Calculated properties

According to r2SCAN meta-GGA, vacancy-mediated Bi diffusion in hexagonal Zr (zirconium) (space group P6$_{3}$/mmc, No. 194) (occupying the Zr lattice site, associated with a missing Zr atom) has a magnetic moment of Bi (at the transition state) of 0 μB, a relaxation volume (at the transition state) of -6.7 Å³ and a shortest Bi-Zr distance (at the transition state) of 2.93 Å. At the r2SCAN meta-GGA level, vacancy-mediated Bi diffusion in trigonal Ta$_{2}$C (ditantalum carbide) (space group P$\bar{3}$m1, No. 164) (occupying the Ta lattice site, associated with a missing Ta atom) shows a magnetic moment of Bi (at the transition state) of 0 μB, a relaxation volume (at the transition state) of 8.6 Å³, a shortest Bi-C distance (at the transition state) of 2.69 Å and a shortest Bi-Ta distance (at the transition state) of 2.75 Å.